DFT results

* LiCa3Al6O12 in P63mc: r2SCAN meta-GGA D_calc 2.12 g/cc, E_compound − E_competing phases 120 meV per atom, cohesion energy 5.97 eV/atom, density of states at the Fermi level 0.03 per eV per atom
* KFeAlH6 in C2/m, #12: r2SCAN+rVV10 D_calc 2.01 g/cc, E_compound − E_competing phases 20 meV per atom, cohesion energy 2.83 eV/atom
* Gd2CuTiO6 in Pmc21, #26: r2SCAN+U D_calc 6.56 g/cc, E_compound − E_competing phases 37 meV per atom
* ordered Ga0.8Al0.2 in R-3, #148: r2SCAN meta-GGA D_calc 5.36 g/cc, cohesion energy 2.86 eV/atom, density of states at the Fermi level 0.367 per eV per atom
* TaWN2 in Pnma: r2SCAN meta-GGA D_calc 15.58 g/cc, cohesion energy 7.15 eV/atom, density of states at the Fermi level 0.166 per eV per atom
* NaBeP in P63/mmc: r2SCAN+rVV10 D_calc 2.06 g/cc, E_compound − E_competing phases -112 meV per atom, cohesion energy 3.44 eV/atom
* Li4RuSi in P4/nmm, #129: r2SCAN meta-GGA D_calc 2.80 g/cc, cohesion energy 3.18 eV/atom
* Ba2IrH5 in P4/nmm, #129: r2SCAN meta-GGA D_calc 5.98 g/cc, E_compound − E_competing phases 1 meV per atom, cohesion energy 3.53 eV/atom
* HgAs in P-3m1: r2SCAN+rVV10 D_calc 8.53 g/cc, cohesion energy 1.87 eV/atom
* BaZn2O3 in Immm, #71: r2SCAN meta-GGA D_calc 6.59 g/cc, E_compound − E_competing phases 23 meV per atom, cohesion energy 4.28 eV/atom
* Mg2OS in Pmmn, #59: r2SCAN meta-GGA D_calc 2.90 g/cc, E_compound − E_competing phases 68 meV per atom, cohesion energy 4.56 eV/atom
* (ClF2)(PF6) in C2/c, #15: r2SCAN+rVV10 D_calc 2.80 g/cc, E_compound − E_competing phases -6 meV per atom, cohesion energy 3.19 eV/atom
* B2 PdBe in Pm-3m: r2SCAN meta-GGA D_calc 8.62 g/cc, E_compound − E_competing phases -42 meV per atom, cohesion energy 4.53 eV/atom, density of states at the Fermi level 0.46 per eV per atom [observed: density = 8.54 g/cm³ (X-ray density)]
* BaAg2SnSe4 in I222, #23: r2SCAN meta-GGA D_calc 5.71 g/cc, E_compound − E_competing phases -34 meV per atom, cohesion energy 3.51 eV/atom [observed: density = 5.941 g/cm³ (orthorhombic, calculated from X-ray cell)]
* HgIn in I41md, #109: r2SCAN meta-GGA D_calc 10.04 g/cc, E_compound − E_competing phases 32 meV per atom, cohesion energy 1.42 eV/atom, density of states at the Fermi level 0.41 per eV per atom
* Bi3S4 in R-3m, #166: r2SCAN+D4 D_calc 6.79 g/cc, E_compound − E_competing phases 115 meV per atom, density of states at the Fermi level 0.32 per eV per atom